Computed values

According to HSE06, a (110)-oriented surface of tetragonal AuPdAgF$_6$ in P4$_2$nm (F-terminated, with 2 F beneath, from the bulk band edges) has an ionization energy of 7.8 eV.

According to r2SCAN+U, a random alloy of V0.5Mn0.5O2 in P42/mnm has a formation energy of -2.2 eV per atom.

At the r2SCAN level, a (101)-oriented surface of tetragonal Au$_2$Zr in I4/mmm (Zr-terminated, with Au beneath and, on the other side, Au-terminated, with Au beneath) shows a mean surface energy of 1.80 J/m² and a mean tensile surface stress averaged over directions of 0.9 N/m.

According to r2SCAN, a (101)-oriented surface of orthorhombic GaPtNd in Pnma (NdPt-terminated, with Nd beneath) has a tensile surface stress averaged over directions of 1.0 N/m.